DFT results

[PET-OMat-S (machine-learned potential)] cubic NPa (Fm-3m), neutral C interstitial defect, in the protactinium-rich limit, using a cell of 32 atoms: energy of formation = 2.68 eV
[PBE+D3(BJ)] trigonal HfSe4Zr (P-3m1), neutral H interstitial defect, 24-atom supercell, elemental reference states: energy of formation = 0.85 eV
[GGA-PBEsol] β-tin Si (I41/amd), neutral Si interstitial, 32-atom cell, from the pure elements: energy of formation = 1.70 eV
[SevenNet-0 (machine-learned potential)] monoclinic HfO2 (P21/c), neutral O-site vacancy (4-fold site), in the oxygen-rich limit, using a cell of 24 atoms: energy of formation = 7.25 eV